Computed values

According to r2SCAN+rVV10, the etch step (*Ge)2GeF2 + Br2(g) → (*Ge)GeBrF2 + *GeBr (Br2 breaking the Ge-Ge back bond; once the site has reacted with 1 F2) on germanium (100) surface in the 2×1 reconstruction with one fluorine atom at each end of every dimer (simulation cell of 1.28 nm²) has a shift in the out-of-plane dipole per cell relative to the pre-step surface (positive toward vacuum, after reaction and loss of any volatile product) of 0.02 e Å. According to r2SCAN+rVV10, the etch step (*O)3SiF + HBr(g) → (*O)2SiBrF + *OH (HBr breaking the Si-O back bond) on amorphous SiO2 with 4.1 OH per nm² (at the Si that starts bonded to F at 1.58, O at 1.60, O at 1.61 and O at 1.63 Å, whose 1.63 Å bond breaks, 1.45 nm² cell) (remark: one patch of a glass that a learned potential made; one site of one small amorphous model; the reference surface relaxed to a lower form; the surface is metastable, as it has a lower form) has a change in outward dipole moment per cell from the initial surface to the adsorbed products of 0.01 e Å. According to r2SCAN+rVV10, the reaction Si-H* + SiH3(NMe2) → Si-SiH3* + HNMe2 (ligand exchange on a hydrogen-ended surface) on Si(100)-(2×1), with one H on each dimer atom (1.18 nm² cell) has a μz(TS) − μz(initial surface) per cell with z pointing out of the surface of 0.91 e Å, a Hirshfeld (stockholder) charge of the reacting H atom in the transition structure of 0.07 e, a Hirshfeld (stockholder) charge of the reacting N atom in the transition structure of -0.05 e and a difference in surface-normal dipole per cell, reacted surface without any gaseous product minus the step's starting surface (positive towards the vacuum) of 0.00 e Å.